CrVSe5 (P2_1/m, no. 11) was studied in HSE06 hybrid DFT, where its calculated bandgap energy equals 0.0 eV.
Within r²SCAN+U shifted to the HSE06 gap, Mn3O4F2 (P2_1/c, no. 14) is found to have an index of refraction along b at a wavelength of 589 nm of 3.01, a principal refractive index at 589 nm (30° from a) of 3.20 and a refractive index at 589 nm at 53° to the c axis of 5.61.